First-principles data

r2SCAN+U predicts that Ni2FeV3(PO4)6 (P1, #1) has a main component Vzz of the EFG tensor at Fe of 1.28 ×10²¹ V/m² and a Fe-site field-gradient asymmetry parameter of 0.23.

r²SCAN gives MgCoAs (magnesium cobalt arsenide) (Pnma, #62) a main component Vzz of the EFG tensor at Mg of -0.87 ×10²¹ V/m², a Mg-site field-gradient asymmetry parameter of 0.31, a magnitude of the Mg quadrupole coupling constant of 4.17 MHz, a Mg NQR frequency ν_NQR (highest line) of 1.23 MHz, a main component Vzz of the EFG tensor at Co of 4.27 ×10²¹ V/m² and a Co-site field-gradient asymmetry parameter of 0.79.

r²SCAN predicts that NaPaTiO5 (sodium protactinium titanium oxide) (C2/c, #15) has a main component Vzz of the EFG tensor at Ti of 2.39 ×10²¹ V/m², a Ti-site field-gradient asymmetry parameter of 0.65, a magnitude of the Ti quadrupole coupling constant of 14.3 MHz and a Ti NQR frequency ν_NQR (highest line) of 2.92 MHz.

r2SCAN+U gives RaCo2(AsO4)2 (R-3, #148) a main component Vzz of the EFG tensor at Ra of 26.1 ×10²¹ V/m², a Ra-site field-gradient asymmetry parameter of 0.00, a main component Vzz of the EFG tensor at Co of 10.4 ×10²¹ V/m², a Co-site field-gradient asymmetry parameter of 0.00, a magnitude of the Co quadrupole coupling constant of 106 MHz and a Co NQR frequency ν_NQR (highest line) of 22.7 MHz.